First-principles data

ωB97X-D3(BJ) gives gaseous NH2I⁺ (doublet, cation of: iodoamine) a N partial atomic charge (Hirshfeld) of -0.07 e, a Hirshfeld charge q(H) per atom of 0.21 e, an I partial atomic charge (Hirshfeld) of 0.66 e, a Hirshfeld atomic spin population of nitrogen of 0.42, a Hirshfeld spin population per H atom of 0.02 and a Hirshfeld atomic spin population of iodine of 0.54.
HSE06 gives interstitial hydrogen near the Si3N4/Si(001) heterointerface (1.0 Å on the Si side of interface 1, coordinated by 1 N at charge +1 and by 1 Si at charge -1) (remark: one site in one model) a total spin magnetization in charge state 0 of 1 μ_B, a H–Si bond length, the shortest bond of the H atom, in charge state 0 of 1.498 Å, a q_IAO(H), charge state 0 of -0.13 e and a maximum Hirshfeld spin moment on a single atom (Si), charge state 0 of 0.46 μ_B.